r2SCAN+rVV10 predicts that In7AlP8 (space group F-43m) has a density of 4.52 g/cm³, an energy above competing phases of 9 meV/atom and a cohesive energy of 3.56 eV/atom.
r²SCAN predicts that Ba3Sb2O6 (space group P-1) has a density of 5.57 g/cm³, an energy above competing phases of -35 meV/atom and a cohesive energy of 4.97 eV/atom.